crystal, system, method, remark, d_max(W–Co) to the surface [Å], height above the topmost non-hydrogen atom of the adsorbate-free surface [Å]
"bare CoSi2(111), ending in a Si-Co-Si trilayer", "W atom (in Cl2OW; bonded to O and 2 Cl, and to 3 Si and 3 Co of the surface) of reacted WOCl4 (split into Cl2OW (on Co and Si), Cl (on Si) and Cl (on Co and Si)), coverage 0.91 per nm²", r2SCAN+rVV10, other products may be lower, 2.65, 0.9